First-principles data

| formula | system | method | remark | result |
|---|---|---|---|---|
| P21/c Hf$_{0.5}$Zr$_{0.5}$O$_2$ co-doped with 12.5% Y and 6.25% Ge on the cation sublattice, charge-compensated by vacancies on 3.12% of O sites | zero stress, one Hf$_{13}$Zr$_{13}$Y$_4$Ge$_2$O$_{62}$ special quasirandom structure (SQS) | DFT-r2SCAN | - | mean static permittivity (at fixed strain) 18.2; lowest principal static permittivity (at fixed strain) 15.7; middle principal static permittivity (at fixed strain) 18.8; highest principal static permittivity (at fixed strain) 20.2 |
| polar orthorhombic (Pca21) Hf$_{0.25}$Zr$_{0.75}$O$_2$ with Ba on 6.25% of the cation sites and compensating vacancies on 3.12% of the O sites | zero stress, one Zr$_{23}$Hf$_7$Ba$_2$O$_{62}$ special quasirandom structure (SQS) | DFT-r2SCAN | - | mean static permittivity (at fixed strain) 25.8; static permittivity along the long axis a (at fixed strain) 23.1; static permittivity along b (at fixed strain) 25.8; static permittivity along the polar axis c (at fixed strain) 28.5 |
| P42/nmc-phase ZrO$_2$ with 6.25% Y and 3.12% Ce cation substitution, compensated by vacancies on 1.56% of the O sites | zero stress, one Zr$_{29}$Y$_2$CeO$_{63}$ special quasirandom structure (SQS) | DFT (LDA) | the same calculation in r2SCAN+rVV10 missed its lab check | mean static permittivity (at fixed strain) 35.3; lowest principal static permittivity (at fixed strain) 25.1; middle principal static permittivity (at fixed strain) 36.7; highest principal static permittivity (at fixed strain) 44.0 |
| HfO$_2$ in the polar orthorhombic phase (space group Pca2_1, No. 29) with uncompensated V_O on 1.56% of O sites | (111) film, ε$_{biaxial}$ = +2%, Hf$_{32}$O$_{63}$ per cell | DFT (LDA) | not checked against measurements | mean static permittivity (at fixed strain) 23.2; static permittivity normal to the film (at fixed strain) 21.8; mean optical permittivity 5.36; static permittivity along the long axis a (at fixed strain) 20.4; static permittivity along b (at fixed strain) 25.7; static permittivity along the polar axis c (at fixed strain) 23.4 |
| TiO$_2$ in its rutile form | (110) film at 0% biaxial strain, space group I212121, the ideal rutile cell's axes a ≤ b, single domain at 0 K and fixed strain | DFT-PBEsol | the same calculation in r2SCAN+rVV10 missed its lab check; its symmetry isn't settled; undoped rutile TiO2 comes out much too soft | mean static permittivity 494; static permittivity normal to the film 291; static permittivity along a 292; static permittivity along b 292; static permittivity along c 900 |
| monoclinic Hf$_{0.5}$Zr$_{0.5}$O$_2$, space group P21/c | ε$_{xx}$ = ε$_{yy}$ = -3% referred to the polar phase's (101) plane, this phase's own lowest-energy orientation, one SQS realization, Hf$_{16}$Zr$_{16}$O$_{64}$ | DFT (LDA) | not checked against measurements; the monoclinic phase is strongly distorted | mean static permittivity (at fixed strain) 22.4; static permittivity normal to the film (at fixed strain, with its long axis at about 45° to the film's normal, its twofold axis in the film's plane and the normal within its acute angle) 20.4; mean optical permittivity 5.14; lowest principal static permittivity (at fixed strain) 16.8; middle principal static permittivity (at fixed strain) 20.2; highest principal static permittivity (at fixed strain) 30.3 |
| P21/c Hf$_{0.5}$Zr$_{0.5}$O$_2$ co-doped with 6.25% La and 6.25% Al on the cation sublattice, charge-compensated by vacancies on 3.12% of O sites | zero stress, one Hf$_{14}$Zr$_{14}$La$_2$Al$_2$O$_{62}$ special quasirandom structure (SQS) | DFT-PBEsol | - | mean static permittivity (at fixed strain) 21.2; lowest principal static permittivity (at fixed strain) 18.6; middle principal static permittivity (at fixed strain) 20.9; highest principal static permittivity (at fixed strain) 24.2 |
| anatase-type TiO$_2$ containing 1 oxygen vacancy and 1 Ti-site Zn for every 12 formula units | single-domain Cm phase, lowest-energy configuration sampled, clamped at its stress-free lattice, 0 K, parent anatase axes ordered a ≤ b | DFT-PBEsol | the same calculation in r2SCAN+rVV10 missed its lab check | mean static permittivity 40.7; static permittivity along a 45.4; static permittivity along b 50.9; static permittivity along c 25.7 |
| tetragonal polymorph of Hf$_{0.5}$Zr$_{0.5}$O$_2$ (P42/nmc) with 12.5% of its cation sites taken by Sc and 12.5% by Nb | zero stress, one Hf$_{12}$Zr$_{12}$Sc$_4$Nb$_4$O$_{64}$ special quasirandom structure (SQS) | DFT (LDA) | the same calculation in r2SCAN+rVV10 missed its lab check | mean static permittivity (at fixed strain) 43.9; lowest principal static permittivity (at fixed strain) 21.0; middle principal static permittivity (at fixed strain) 52.0; highest principal static permittivity (at fixed strain) 58.6 |
| polar orthorhombic (Pca21) Hf$_{0.5}$Zr$_{0.5}$O$_2$ with Mn on 3.12% of the cation sites and compensating vacancies on 1.56% of the O sites | zero stress, one Zr$_{16}$Hf$_{15}$MnO$_{63}$ special quasirandom structure (SQS) | DFT-HSE06 | - | mean static permittivity (at fixed strain) 22.7; static permittivity along the long axis a (at fixed strain) 19.6; static permittivity along b (at fixed strain) 24.0; static permittivity along the polar axis c (at fixed strain) 24.3 |
| P21/c HfO$_2$ co-doped with 6.25% Gd and 6.25% Sc on the cation sublattice, charge-compensated by vacancies on 3.12% of O sites | zero stress, one Hf$_{28}$Gd$_2$Sc$_2$O$_{62}$ special quasirandom structure (SQS) | r2SCAN+rVV10 | - | mean static permittivity (at fixed strain) 17.2; lowest principal static permittivity (at fixed strain) 14.7; middle principal static permittivity (at fixed strain) 17.5; highest principal static permittivity (at fixed strain) 19.2 |
| In-doped tetragonal (P42/nmc) HfO$_2$ with In on 18.8% of cation sites and compensating vacancies on 4.69% of O sites | zero stress, one Hf$_{26}$In$_6$O$_{61}$ special quasirandom structure (SQS) | DFT-PBEsol | the same calculation in r2SCAN+rVV10 missed its lab check; the tetragonal cell is distorted, and is tetragonal only on average | mean static permittivity (at fixed strain) 25.1; lowest principal static permittivity (at fixed strain) 23.1; middle principal static permittivity (at fixed strain) 24.7; highest principal static permittivity (at fixed strain) 27.5 |
| Pca2_1 ZrO$_2$:(La,Gd) with 3.12% La and 3.12% Gd on the cation sublattice and 1.56% charge-compensating V_O on the O sublattice | zero stress, one Zr$_{30}$LaGdO$_{63}$ special quasirandom structure (SQS) | DFT-r2SCAN | - | mean static permittivity (at fixed strain) 26.5; static permittivity along the long axis a (at fixed strain) 22.6; static permittivity along b (at fixed strain) 27.7; static permittivity along the polar axis c (at fixed strain) 29.2 |
| a (001) superlattice of anatase TiO2 and SiO2 | 3 and 1 cation planes in turn, stress-free, space group C2, the ideal anatase cell's axes a ≤ b, single domain at 0 K and fixed strain | DFT (LDA) | the same calculation in r2SCAN+rVV10 missed its lab check | mean static permittivity 17.9; static permittivity normal to the layers 14.2; static permittivity along a 19.7; static permittivity along b 19.7; static permittivity along c 14.3 |
| tetragonal (P42/nmc) ZrO2 with Y on 12.5% of the cation sites and compensating vacancies on 3.12% of the O sites, with the dopants filling adjacent cation planes in turn, normal to the polar phase's a axis | stress-free, Zr28Y4O62 cell | DFT-PBEsol | the same calculation in r2SCAN+rVV10 missed its lab check; the tetragonal cell is distorted, and is tetragonal only on average | mean static permittivity (at fixed strain) 41.0; lowest principal static permittivity (at fixed strain) 26.1; middle principal static permittivity (at fixed strain) 38.5; highest principal static permittivity (at fixed strain) 58.3 |
| polar orthorhombic (Pca21) ZrO$_2$ with Lu on 6.25% of the cation sites and compensating vacancies on 1.56% of the O sites | film orientation (111), 0% biaxial strain, Zr$_{30}$Lu$_2$O$_{63}$ simulation cell, one quasi-random structure | DFT-PBEsol | not checked against measurements | mean static permittivity (at fixed strain) 26.2; static permittivity normal to the film (at fixed strain) 25.8; mean optical permittivity 5.43; static permittivity along the long axis a (at fixed strain) 22.2; static permittivity along b (at fixed strain) 28.0; static permittivity along the polar axis c (at fixed strain) 28.2 |